## potassium tin hydride (KSnH) (Ama2)
PET-OMat-S+D3(BJ) (machine-learned potential) results
shear modulus (Hill average): 8.90 GPa
Young's modulus (Hill average): 22.52 GPa
Poisson's ratio (Hill average): 0.266
longitudinal speed of sound in a polycrystal: 2.901 km/s
transverse speed of sound in a polycrystal: 1.639 km/s
elastic Debye temperature: 181.9 K

## Hf₅TiRh₄ intermetallic (P4/mmm), (101) slab, 9.6-Å-thick slab
HSE06 results
work function: 4.06 eV

## TeSe₂ (C2/m), 2D form, 2 monolayers
rVV10 results
remark: doubtful
hole mass (harmonic mean over directions): 0.422 m_e

## delafossite YCuO2 (R-3m)
SOGGA11-X results
calculated widest gap near the Fermi level: 6.137 eV
calculated gap between filled and empty levels: 6.137 eV
experiment: YCuO2 (phase not stated): optical gap 3.5 eV

## zirconium rhodium arsenide (ZrRhAs) (P6̄2m), (101̄0) slab, 22.9-Å-thick slab
PBEsol results
remark: doubtful: the cell's symmetry or starting geometry may have kept it from a lower structure
density of states within about 0.2 eV of the Fermi level: 0.552 states/eV per atom

## titanium indium antimonide (Ti₅In₂Sb) (I4/mmm)
r2SCAN results
formation energy: -0.36 eV/atom

## FrZnAs (P-6m2)
r2SCAN+SOC results
calculated band gap: 0.34 eV

## VRb₂F₂Cl₄ (C2/m), (110) slab, 5.6-Å-thick slab
r2SCAN results
electron affinity: 5.23 eV